Computed values

* a-Al2O3, reaction Al-O + HBr → Al-Br + H-O of one molecule with one Al-O bond, at one 1.72 Å bond picked for a low product, with the attacked Al bonded to 4 O, and the leaving O to 3 Al at angles of 127° and 148° to the bond, in the product: r2SCAN+rVV10 (remark: a learned potential made the glass; other bonds change too; the molecule falls apart with no barrier; the attacked bond doesn't fully break) Bader atomic charge Q of the attacked aluminum centre 2.49 e, AIM charge on the departing oxygen atom -1.51 e, Bader charge of the molecule-derived Br -0.80 e, partial charge (Bader) on the transferred H 0.64 e
* Be-substituted wurtzite ZnO (8.33% cation-site substitution), (0001) film at +2% biaxial strain, one quasi-random Zn44Be4O48 cell: r2SCAN+rVV10 calculated density 5.578 g cm⁻³, effective polar phonon frequency normal to the c axis 406 cm-1, ω_eff,∥ of the polar phonons (∥ c) 376 cm-1
* the gas-phase reaction Zn(iPr)2 + H2O → Zn(iPr)(OH) + C3H8: transition-state theory on r2SCAN-D4//PBE0-D3(BJ) (remark: not checked against measurements; the barrier from the reactants' complex may be much higher) base-10 logarithm of the per-molecule reaction rate in s⁻¹ at 200 °C and p(co-reactant) = 100 Pa -4.4, base-10 logarithm of the per-molecule reaction rate in s⁻¹ at 300 °C and p(co-reactant) = 100 Pa -3.2, base-10 logarithm of the per-molecule reaction rate in s⁻¹ at 400 °C and p(co-reactant) = 100 Pa -2.3
* a-InGaZnO (In:Ga:Zn = 4:2:3), In atom (bonded to 5 O at 2.05 to 2.25 Å) (the lower in coupling of 2 such), defect-free, quenched sample 6: r²SCAN (remark: such values missed their lab check, which had only other elements; a learned potential made the glass) nuclear quadrupole interaction constant C_Q(¹¹⁵In) 139 MHz, EFG asymmetry parameter η 0.40
* amorphous Si3N4 with 4.3 NH2 and 4.3 NH per nm², reaction PhCOOH → C7H5O2* + H* (by O-H scission, opening one of the surface's Si-N bonds; PhCOOH = benzoic acid), 1.16 nm² cell, gas at 10 Pa: transition-state theory on rev-vdW-DF2//r2SCAN+rVV10 (remark: this method missed its lab check on sticking probabilities; its edge-sharing tetrahedra may be unusually reactive; one patch of a glass that a learned potential made; the saddle covers only part of the step; the slab has a lower form; with estimated vibrations) activation energy for reaction out of the adsorbed state from the Arrhenius equation at 250 °C 0.53 eV, log10 of the rate constant from the adsorbed state in s⁻¹ at 250 °C 7.7, common logarithm of the rate coefficient for the reverse process (per second) at 250 °C 6.8, log10 of the site-normalised forward rate (s⁻¹) at 250 °C, reverse step neglected 3.7
* free-standing ZrO2 slab (parent phase: antipolar orthorhombic Pbca, orientation: (211), cation layers: 3), indexed on a 10.1 × 5.3 × 5.1 Å cell, bare: one-shot HSE06 on r2SCAN+rVV10 orbitals and geometries (remark: not checked against measurements) γ_surf (mean of both faces) 1.15 J/m^2, energy with respect to the bulk monoclinic (P21/c) phase 599.3 meV per cation, ΔE_bulk of the parent phase relative to the m-phase (P21/c) 54.5 meV per cation
* amorphous Ga-Zn-O with Ga:Zn = 1:5, Zn atom (neighbours O at 1.95, 1.97, 1.98 and 2.10 Å; nearest metal Zn at 2.69 Å; 5.27 Å from the defect) at an O vacancy (charge +1; the missing O was bonded to 4 Zn; nearest metals Zn at 1.8 Å, Zn at 1.9 Å, Zn at 2.4 Å, Zn at 3.0 Å and Zn at 3.1 Å): r²SCAN (remark: a learned potential made the glass; this form is never the stable one in HSE06) s-projected atomic spin population (PAW sphere) 0.002 electrons, p-orbital spin population in the atom's PAW sphere 0.002 electrons, d-orbital spin population in the atom's PAW sphere 0.001 electrons
* I atom transfer from adsorbed SiH3I to the Si-terminated TaSi2(10-12) surface, leaving SiH3*: r2SCAN+rVV10//rev-vdW-DF2 (remark: the same calculation in rev-vdW-DF2 missed its lab check; it probably has a faster way to split; the saddle is mainly another motion than the bond's breaking) activation energy from the adsorbed reactant 0.13 eV, TS energy vs. gas-phase reactant -0.29 eV